Crystal & Space group & System & lab value & Functional & Remark & Result \\
\hline
rhombohedral Al4C3 & R-3m & - & density 2.95 g/cm³ (D71) & hybrid DFT (HSE06) & - & calculated direct gap Eg^dir 2.90 eV; density ρ 2.99 g/cm³; E_hull (compound itself excluded from the hull) -177 meV atom⁻¹ \\
Na2Cu2HfS4 & C2/m & (40-3) surface & - & DFT (r2SCAN) & - & surface energy σ 0.45 J m⁻² \\
chalcopyrite CuGaSe₂ & - & - & - & Boltzmann equation in r²SCAN & - & r2SCAN BTE coherent share of κ_lat at 300 K 1.62 %; lattice thermal conductivity anisotropy ratio κ_max/κ_min at 300 K (BTE, r2SCAN) 1.08; smallest principal value of the lattice thermal conductivity tensor at 300 K from the Boltzmann transport equation with r²SCAN 8.09 W/(m K); r2SCAN Boltzmann-equation mean phonon linewidth relative to frequency at 300 K 1.69 %; r²SCAN-calculated mean κph at 300 K 8.3 W/(m K) \\
Ag2BeSiTe4 & I-4 & - & - & DD-RSH-CAM with spin-orbit coupling & - & calculated difference between the lowest direct and fundamental band gaps (E_dir − Eg) in DD-RSH-CAM 0.15 eV \\
RuIr₃O₈ & Immm & - & - & DFT (r2SCAN) & - & maximum on-site magnetic moment 0.49 μB; μ_0M_s 0.05 T; magnitude of the spin polarization at the Fermi level 9 %; ferromagnetic stabilization energy relative to the lowest competing magnetic order 9 meV per magnetic atom \\
FeGa₃ & P4₂/mnm & - & - & hybrid DFT (HSE06) & - & calculated direct gap Eg^dir 1.54 eV; calculated energy gap including spin-orbit interaction 0.96 eV \\
Hf4MoIr3 & I4/mmm & - & - & DFT (r2SCAN) & - & net magnetization 0.00 μ_B/atom \\
LiTiS₂ & R3m & - & - & DFT (LDA) & - & modulus of rigidity (G) 24 GPa; E 64 GPa \\
MgHgTe₂ & R3m & - & - & DFT (r2SCAN) & - & volume 34.5 Å^3/atom \\
V₆RhCu & Pm3̄ & - & - & anisotropic Eliashberg theory in r²SCAN & - & Tc within anisotropic Migdal-Eliashberg theory at the r2SCAN level 3.4 K \\
ZnSc2Se4 & Fd-3m & - & - & r²SCAN+rVV10 & - & volume 23.5 Å^3/atom \\
La₄Sb₂Te & I4̄2d & - & - & r²SCAN+rVV10, for the best-conducting or the mean polarisation & above a zero of ε1 at 0.53 eV that is too damped to count & lowest plasmon resonance energy (max-conductivity or avg. polarization) 13.81 eV \\
RbLiCrO4 & P31c & (10-11) surface, no spin & - & DFT (r2SCAN) & - & surface energy σ 0.43 J m⁻² \\
RhTaO₄ & I4₁md & - & - & AMSET without the carriers' screening of phonons (r²SCAN's bands fitted to HSE06's, with spin-orbit coupling) & - & μh (AMSET, 600 K) 3 cm²/Vs; AMSET-calculated p-type power factor maximized over carrier concentration at 600 K 3.9 μW/(cm K²); AMSET-predicted Seebeck coefficient α at nh = 10¹⁹ cm⁻³ and T = 600 K 465 μV K⁻¹; dimensionless figure of merit at 600 K, optimized over hole concentration, for an assumed phonon thermal conductivity 0.21; second-best-axis μp at 600 K computed with AMSET 3 cm²/Vs; hole POP scattering rate at 600 K (undoped crystal) 320.0 per ps \\
Cd₃PI₃ & Pm & - & - & DFT (r2SCAN) & - & volume 36.7 Å^3/atom \\
V-phase Sc₂AlSi₂ & - & - & - & r²SCAN with the coupling to phonons & - & linear specific heat coefficient γel (r2SCAN, incl. any SOC correction) 4.62 mJ/(mol K²) \\